Within r2SCAN+U, Mg(VO)$_{2}$(PO$_{4}$)$_{2}$·4H$_{2}$O (I4/m) is found to have an n-type DOS effective mass of 9.6 m_e, a 300 K effective density of conduction-band states N$_{C}$ of 7.4e+20 cm⁻³, an energy offset of the next same-spin conduction band of 0.00 eV, an energy separation to the opposite-spin conduction band minimum of 0.73 eV, a valence-band hole effective mass of 6.9 m_e and a m*$_{DOS}$,h of 4.3 m_e.
Within r²SCAN, BaSrPdO3 (Imm2) is found to have an n-type DOS effective mass of 1.7 m_e, a 300 K effective density of conduction-band states N$_{C}$ of 5.7e+19 cm⁻³, a gap to the next-higher conduction band of 2.49 eV, a valence-band hole effective mass of 2.2 m_e, a m*$_{DOS}$,h of 4.5 m_e and a VB effective density of states at room temperature of 2.4e+20 cm⁻³.